PBEsol ΔSCF on r2SCAN+rVV10 geometries predicts that an O atom (in Cl3MoO; bonded to Mo) of the adsorbed product of the step MoOCl4 → MoOCl3* + Cl* on clean Pt(111) (adsorbed at a surface density of 0.94 × 10¹⁴ per cm²) (remark: its lab check passed, but had no case like this; the program warned about the relaxation's electronic state; the product may have lower forms) has a core-level O 1s binding energy (from the Fermi level, calibrated to one measured line) of 530.33 eV. r2SCAN ΔSCF on r2SCAN+rVV10 geometries gives a surface O atom (bonded to H and Si, and to Zr of the adsorbate; level with the adsorbate-free surface's top heavy atom) beside intact adsorbed Zr(OiPr)4 on α-cristobalite SiO2(101) with 4.9 single silanols per nm² (coverage 0.61 per nm²) (remark: its lab check passed, but had no case like this; at best metastable, as a reacted form is lower) a core-level O 1s binding energy (from the vacuum level of the adsorbate-free surface, calibrated to one measured line) of 538.75 eV, a core-level O 1s binding-energy shift (relative to the substrate's own line) of 0.78 eV, an initial-state part of the O 1s shift (relative to the substrate's own line) of 0.68 eV and a final-state (screening) part of the O 1s shift (relative to the substrate's own line) of 0.10 eV. HSE06 ΔSCF on r2SCAN+rVV10 geometries predicts that a surface O atom (bonded to 3 Al; 2.5 Å below the adsorbate-free surface's top heavy atom) beside intact adsorbed HfCl4 on hydroxylated α-Al2O3(0001), with 5.1 terminal OH and 5.1 bridging OH per nm² (coverage 0.73 per nm²) (remark: its lab check passed, but had no case like this; a bond of the surface opens) has a core-level O 1s binding energy (from the vacuum level of the adsorbate-free surface, calibrated to one measured line) of 535.85 eV and a core-level O 1s binding-energy shift (relative to the substrate's own line) of -0.64 eV. r2SCAN ΔSCF on r2SCAN+rVV10 geometries predicts that a surface O atom (bonded to 2 La, and to Zr of the adsorbate; 0.1 Å below the adsorbate-free surface's top heavy atom) beside the adsorbed product of the step O-H* + O-Zr(C5H5)(NMe2)2* → (O)2Zr(C5H5)(NMe2)* + HNMe2 (earlier: ZrCp(NMe2)3 binds at O-H and loses NMe2 as HNMe2) on La2O3(0001) (hexagonal, hydroxylated, 10.0 OH/nm²) (adsorbed at a surface density of 0.83 × 10¹⁴ per cm²) (remark: its lab check passed, but had no case like this; one of several forms of this termination; the surface is metastable, as it has a lower form; the product may have lower forms; a little less sure, as it converged slowly) has a core-level O 1s binding energy (from the vacuum level of the adsorbate-free surface, calibrated to one measured line) of 532.44 eV. PBEsol ΔSCF on r2SCAN+rVV10 geometries predicts that a surface O atom (bonded to H and 2 Sn; level with the adsorbate-free surface's top heavy atom) beside reacted hexafluoroacetylacetone (enol) (split into C5HF6O2 (on Sn) and H (on O)) on bare rutile-phase SnO2 (110) substrate (adsorbed at a surface density of 0.78 × 10¹⁴ per cm²) (remark: its lab check passed, but had no case like this; other products may be lower) has a core-level O 1s binding energy (from the vacuum level of the adsorbate-free surface, calibrated to one measured line) of 538.45 eV and a core-level O 1s binding-energy shift (relative to the substrate's own line) of 1.62 eV. PBEsol ΔSCF on r2SCAN geometries predicts that an O atom (bonded to 2 Hf at 1.96 to 1.98 Å with an angle of 107°; 2.3 Å from the defect's centre; 3.4 Å into the monoclinic HfO2(001) from the electrode's outer plane) at an O vacancy (2.1 Å into the monoclinic HfO2(001) from the electrode's outer plane) in a stack of monoclinic HfO2(001) film with TaC(001) top and bottom electrodes (remark: atoms' shifts narrowly missed their lab check; one small model of the interface; the stack has a lower, rebuilt form; atoms move off their sites; the oxide's binding energies are probably too high) has a core-level O 1s binding energy (from the Fermi level, calibrated to one measured line) of 530.83 eV. PBEsol ΔSCF on r2SCAN+rVV10 geometries predicts that a surface O atom (bonded to H, and to Si of the adsorbate; donating an H bond to O; 1.4 Å above the adsorbate-free surface's top heavy atom) beside reacted SiF2 (turned into F2HOSi (with OH from the slab, on Si)) on Si(100)-(2×1), with one OH and one H on each dimer, and every OH on the same side of the row (coverage 0.85 per nm²) (remark: its lab check passed, but had no case like this; the surface is metastable, as it has a lower form; other products may be lower) has a core-level O 1s binding energy (from the vacuum level of the adsorbate-free surface, calibrated to one measured line) of 536.69 eV. PBEsol ΔSCF on r2SCAN+rVV10 geometries gives a surface O atom (bonded to 2 Ti, and to Al of the adsorbate; 0.1 Å above the adsorbate-free surface's top heavy atom; one of 2 alike) beside the adsorbed product of the step AlMe2* → AlMe* + Me* (earlier: AlMe3 monomer dissociates at its bond to Me) on clean anatase-TiO2(101) slab (adsorbed at a surface density of 0.86 × 10¹⁴ per cm²) (remark: its lab check passed, but had no case like this; the product may have lower forms) a core-level O 1s binding energy (from the vacuum level of the adsorbate-free surface, calibrated to one measured line) of 535.96 eV and a core-level O 1s binding-energy shift (relative to the substrate's own line) of 0.29 eV. r2SCAN ΔSCF on r2SCAN+rVV10 geometries gives an O atom (in C9H21O3Ti; bonded to C and Ti; one of 2 alike) of the adsorbed product of the step O-H* + Ti(OiPr)4 → O-Ti(OiPr)3* + iPrOH on OH-terminated m-HfO2(001) (7.6 bridging OH nm⁻²) (adsorbed at a surface density of 0.95 × 10¹⁴ per cm²) (remark: its lab check passed, but had no case like this; the product may have lower forms) a core-level O 1s binding energy (from the vacuum level of the adsorbate-free surface, calibrated to one measured line) of 535.89 eV, a core-level O 1s binding-energy shift (relative to the substrate's own line) of 0.59 eV, an initial-state part of the O 1s shift (relative to the substrate's own line) of 0.27 eV and a final-state (screening) part of the O 1s shift (relative to the substrate's own line) of 0.32 eV. LAK ΔSCF on r2SCAN geometries gives an O atom (bonded to 3 Al at 1.75 to 1.80 Å; 2.4 Å from the defect's centre; 3.4 Å into the amorphous Al2O3 from the electrode's outer plane) at F on O's site (1.8 Å into the amorphous Al2O3 from the electrode's outer plane) in a stack of amorphous Al2O3 layer between (110)-oriented tungsten electrodes with an additional 6.2 oxygen atoms per square nanometre (remark: atoms' shifts narrowly missed their lab check; one small model of the interface; the stack has a lower, rebuilt form; includes a wider rearrangement of the stack; atoms move off their sites; the oxide's binding energies are probably too high) a core-level O 1s binding energy (from the Fermi level, calibrated to one measured line) of 531.61 eV. r2SCAN ΔSCF on r2SCAN+rVV10 geometries gives an O atom (bonded to C; one of 2 alike) of intact adsorbed Co(CO)3(NO) on Ir(111), with a quarter layer of O in fcc hollows (2×2) (coverage 0.98 per nm²) (remark: its lab check passed, but had no case like this; partly dissociated, with a bond stretched by over 18%; at best metastable, as a reacted form is lower) a core-level O 1s binding energy (from the Fermi level, calibrated to one measured line) of 532.52 eV. PBEsol ΔSCF on r2SCAN+rVV10 geometries gives an O atom (in C4H10AlO; bonded to C and Al) of reacted AlMe2(OiPr) (split into C4H10AlO (on Cu and O) and CH3 (on O)) on bare Cu2O(111) surface (adsorbed at a surface density of 0.81 × 10¹⁴ per cm²) (remark: its lab check passed, but had no case like this; another termination may be more stable; the surface is metastable, as it has a lower form; includes a rearrangement of the slab; other products may be lower) a core-level O 1s binding energy (from the vacuum level of the adsorbate-free surface, calibrated to one measured line) of 536.21 eV and a core-level O 1s binding-energy shift (relative to the substrate's own line) of 0.20 eV. r2SCAN ΔSCF on r2SCAN+rVV10 geometries predicts that an O atom (bonded to H and C, and to Co of the surface) of intact adsorbed BuOH on bare Co(0001) (coverage 1.19 per nm²) (remark: its lab check passed, but had no case like this) has a core-level O 1s binding energy (from the Fermi level, calibrated to one measured line) of 533.03 eV. HSE06 ΔSCF on r2SCAN+rVV10 geometries predicts that a surface O atom (bonded to H and Zn, and to Cl of the adsorbate; 0.6 Å above the adsorbate-free surface's top heavy atom) beside intact adsorbed Cl2 on hydroxylated wurtzite ZnO(0001) (5.6 bridging OH/nm²) (adsorbed at a surface density of 0.92 × 10¹⁴ per cm²) (remark: its lab check passed, but had no case like this; the slab has an unscreened polarization field; partly dissociated, with a bond stretched by over 18%; the slab's own field lowers the top's lines by roughly 0.2 eV against the substrate's; at best metastable, as a reacted form is lower; a bond of the surface opens; less sure, as electrons probably drifted into a level that the hole pulls down) has a core-level O 1s binding energy (from the vacuum level of the adsorbate-free surface, calibrated to one measured line) of 535.61 eV and a core-level O 1s binding-energy shift (relative to the substrate's own line) of 2.50 eV. HSE06 ΔSCF on r2SCAN+rVV10 geometries predicts that an O atom (in C2H6GaO3; bonded to 2 O; accepting an H bond from O) of the adsorbed product of the step O-GaMe2* + O3 → O-GaMe(OOOMe)* (earlier: GaMe3 binds at O-H and loses Me as CH4) on hydroxylated β-Ga2O3(010), with 5.8 terminal OH and 5.8 bridging OH per nm² (coverage 0.73 per nm²) (remark: its lab check passed, but had no case like this; the product may have lower forms; less sure, as electrons probably drifted into a level that the hole pulls down) has a core-level O 1s binding energy (from the vacuum level of the adsorbate-free surface, calibrated to one measured line) of 539.97 eV and a core-level O 1s binding-energy shift (relative to the substrate's own line) of 4.22 eV. RPBE ΔSCF on r2SCAN+rVV10 geometries predicts that an O atom (bonded to H and P; donating an H bond to O; one of 2 alike) of intact adsorbed BuPO3H2 on Ru(0001)-p(2×2)-O (θ = 1/4, hcp sites) (adsorbed at a surface density of 0.57 × 10¹⁴ per cm²) (remark: its lab check passed, but had no case like this) has a core-level O 1s binding energy (from the Fermi level, calibrated to one measured line) of 532.71 eV.